Within optB88-vdW, a (110) slab of Pt2YCa (Fm-3m) (slab thickness = 9.7 Å) is found to have a work function of 2.73 eV.